We ran HSE06 on SrCaZrTiO₆ in P-42c, No. 112 and found that its calculated band gap is 4.44 eV.
We ran HSE06@PBE on CsInCl2 in Cmcm (+3% shear strain between [100] and [001]) and found that its calculated band gap is 2.65 eV.
When SrPbHfTiO₆ in Pmm2, No. 25 is calculated with B3LYP, the calculated band gap is 4.08 eV.
When Sn₂Si₄C₃Ge₃ in P3m1, No. 156 (+1.2% isotropic strain within the (0001) plane) is calculated with LDA, the calculated band gap is 0.00 eV.
We ran PBEsol on YZn₂ in Fd-3m, No. 227 and found that its calculated band gap is 0.00 eV.
When Cd₂CuO₃ in Immm, No. 71 (+0.5% isotropic strain within the (100) plane) is calculated with PBE, the calculated band gap is 0.00 eV.
When TaNbO₅ in I4mm, No. 107 is calculated with rSCAN, the calculated band gap is 1.69 eV.
When Cu2Al3 in R-3m is calculated with PBE, the calculated band gap is 0.00 eV.